First-principles data

Compound; Symmetry; System; Method; Electron affinity [eV]
AgInMo2O8; P-3m1; (10-11) surface, ending in half a plane of Ag over O, from the bulk band edges; HSE06; 3.67